According to CCSD(T)//ωB97X-D3(BJ), the gas-phase dissociative electron attachment e⁻ + Rh(allyl)(CO) → Rh(CO)⁻ + allyl (remark: not checked against measurements) has a minimum energy thermochemically required for the reaction at 0 K of 1.60 eV. At the PBE0-D3(BJ)//ωB97X-D3(BJ) level, the electron-induced heterolytic cleavage NHCl2 → NHCl⁺ + Cl⁻ in the gas phase (remark: not checked against measurements; a ground state's spin is unsure) shows a minimum energy thermochemically required for the reaction at 0 K of 8.83 eV. At the PBE0-D3(BJ)//ωB97X-D3(BJ) level, the gas-phase reaction e + WHF3 → WF3 + H⁺ + 2e (remark: not checked against measurements; a ground state's spin is unsure) shows a minimum energy thermochemically required for the reaction at 0 K of 16.39 eV. At the B2GP-PLYP-D3(BJ)//ωB97X-D3(BJ) level, the gas-phase dissociative ionization e⁻ + LaCl2(OMe) → LaCl2 + OCH3⁺ (rearranged) + 2 e⁻ (remark: not checked against measurements) shows a minimum energy thermochemically required for the reaction at 0 K of 12.13 eV. At the ωB97M-V//ωB97X-D3(BJ) level, the gas-phase dissociative electron attachment e⁻ + MgH(tBu) → Mg(tBu) + H⁻ (remark: not checked against measurements) shows a minimum energy thermochemically required for the reaction at 0 K of 2.15 eV. At the r²SCAN-D4//ωB97X-D3(BJ) level, the electron-induced fragmentation of a free Pb(OH) molecule into a singly charged lead cation, neutral OH and 2 outgoing electrons (remark: not checked against measurements) shows a minimum energy thermochemically required for the reaction at 0 K of 9.95 eV. At the r²SCAN-D4//ωB97X-D3(BJ) level, the gas-phase dissociative electron attachment e⁻ + Co(O)H2 → CoH2⁻ + O (remark: not checked against measurements; the double hybrid and the other functionals disagree; a species has a lower, rearranged form; the neutral has a lower form) shows a minimum energy thermochemically required for the reaction at 0 K of 2.34 eV. According to B2GP-PLYP-D3(BJ)//ωB97X-D3(BJ), gas-phase OH⁺ formation via e⁻ + InCl2(OH) → InCl2 + OH⁺ + 2e⁻ (remark: not checked against measurements) has a minimum energy thermochemically required for the reaction at 0 K of 16.36 eV. According to PBE0-D3(BJ)//ωB97X-D3(BJ), the gas-phase reaction e + RuH(CO) → Ru(CO) + H⁺ + 2e (remark: not checked against measurements) has a minimum energy thermochemically required for the reaction at 0 K of 16.35 eV. According to r²SCAN-D4//ωB97X-D3(BJ), the gas-phase dissociative electron attachment e⁻ + ZrF3(NMe2) → ZrF2(NMe2) + F⁻ (remark: not checked against measurements) has a minimum energy thermochemically required for the reaction at 0 K of 3.32 eV. At the PBE0-D3(BJ)//ωB97X-D3(BJ) level, the process e⁻ + AcOH → CH3CO + OH⁻ (dissociative attachment, gas phase) (parent molecule: acetic acid) (remark: not checked against measurements) shows a minimum energy thermochemically required for the reaction at 0 K of 3.03 eV. At the PBE0-D3(BJ)//ωB97X-D3(BJ) level, the gas-phase DEA pathway of AlCl2(AsH3) with AlCl2⁻ as the ionic fragment and AsH3 as the neutral fragment (remark: not checked against measurements) shows a minimum energy thermochemically required for the reaction at 0 K of -1.74 eV. At the CCSD(T)//ωB97X-D3(BJ) level, the gas-phase dissociative ionization e⁻ + MoF3Cl → MoF3⁺ + Cl + 2 e⁻ (remark: not checked against measurements) shows a minimum energy thermochemically required for the reaction at 0 K of 12.77 eV. According to r²SCAN-D4//ωB97X-D3(BJ), the gas-phase dissociative ionization e⁻ + SiCl(NMe2) → Si(NMe2) + Cl⁺ + 2 e⁻ (remark: not checked against measurements) has a minimum energy thermochemically required for the reaction at 0 K of 17.49 eV. At the B2GP-PLYP-D3(BJ)//ωB97X-D3(BJ) level, the gas-phase dissociative electron attachment e⁻ + GaMe3(NHMe2) → GaMe2(NHMe2)⁻ (as loosely held pieces) + CH3 (remark: not checked against measurements) shows a minimum energy thermochemically required for the reaction at 0 K of 2.84 eV. According to ωB97M-V//ωB97X-D3(BJ), the gas-phase dissociative electron attachment e⁻ + YH(OEt)2 → YH(OEt) + OEt⁻ (remark: not checked against measurements) has a minimum energy thermochemically required for the reaction at 0 K of 3.37 eV.